Computed values

crystal  space group  system  method  remark  result
AuCu4In  F-43m  neutral Au_{In}, 24-atom supercell, referenced to the pure elements  optB86b-vdW  doubtful: it includes the strain energy of another functional's geometry  formation energy 0.3 eV
HfTiCu  P4/nmm  (001) face, slab thickness = 10.6 Å  r2SCAN+D3(BJ)-ATM  -  density of states within about 0.2 eV of the Fermi level 1.229 states/eV per atom
La7RuPt4  Cm  Co_{Pt} (site 4 of 4), 1/12 substitution  DFT-PBEsol  -  density of states within about 0.4 eV of the Fermi level 0.734 states/eV per atom
PdNb2S6  C2/m  -  mBEEF  -  density of states within about 0.4 eV of the Fermi level 0.117 states/eV per atom
Cu2SnP2  P-3m1  (11-20) surface, 3.8 Å film  DFT-r2SCAN  -  surface energy 0.6 J/m²
HfSbTe4  C2/m  ultrathin sheet, 1 monolayer  HSE06+D3(BJ)  -  density of states within about 0.2 eV of the Fermi level 0.332 states/eV per atom
YMo2Si2C  P4/mmm  -  DFT-r2SCAN  -  lattice constant a 4.204 Å; lattice constant c 5.284 Å
AuAgCuIn3  C2/m  neutral Au-on-Ag antisite, 36-atom cell  DFT-HSE06  -  density of states within about 0.4 eV of the Fermi level 0.289 states/eV per atom
yttrium tetraboride (YB4)  P4/mbm  Al_{B} (site 1 of 3), 1/32 substitution  DFT-HSE06  -  density of states within about 0.4 eV of the Fermi level 0.105 states/eV per atom
Sc2ZrIn  I4/mmm  (100) face, slab thickness = 13.1 Å  vdW-DF-cx  -  work function 3.5 eV
CaYPS  R3m  -  DFT-r2SCAN  -  volume 23 Å³ per atom
ScPtPdIn  F-43m  -  DFT-r2SCAN  -  density of states within about 0.4 eV of the Fermi level 0.460 states/eV per atom
Nb4VC2N3  P3m1  neutral Vac_{N} (site 3 of 3), 40-atom supercell  DFT-r2SCAN  -  mean outward shift of the defect site's first shell of neighbours 0.050 Å; largest shift of a host atom 0.103 Å
Cu2SiSeTe2  Cmc21  -  HLE17  -  theoretical band gap 0.6 eV
Ni2AlO4  I41/amd  Zn_{Al}, 1/4 substitution  BLYP  doubtful: it includes the strain energy of another functional's geometry  substitution energy 3.6 eV
Na2ScSbSe4  P2/m  -  DFT-PBEsol  -  formation energy -1.1 eV per atom
Sc2Co3Ga  P63/mmc  -  PET-OMat-S (machine-learned potential)  doubtful: it relaxed to a cell whose proportions differ from the given one's by over 8%  volume 14 Å³ per atom
PdAuSn8  P2/c  -  DFT-r2SCAN  -  formation energy -0.1 eV per atom
indium sulphide (In2S3)  Fddd  neutral V_{In} (site 2 of 2), sulfur-rich, 40 atoms/cell  r2SCAN+D4  doubtful: it includes the strain energy of another functional's geometry  formation energy 3.5 eV
Hf3PdNiAuAl3  P3  -  DFT-r2SCAN  -  density of states within about 0.4 eV of the Fermi level 0.517 states/eV per atom
HfFe5  F-43m  -  WC  -  density of states within about 0.4 eV of the Fermi level 0.907 states/eV per atom; spin polarisation near the Fermi level -27.61 %; largest spin moment on one atom 2.813 μB
In2HfSe3  P21/m  ultrathin sheet, 1 monolayer  DFT (LDA)  -  ionization energy 4.4 eV
YScN2  P2/m  O_{N} (site 2 of 4), 1/12 substitution  DFT-HSE06  -  substitution energy -3.0 eV
Na2LaO6I  R-3  Gd_{La}, 1/7 substitution  LDA+U  -  net spin moment of the cell 7 μB; largest spin moment on one atom 6.855 μB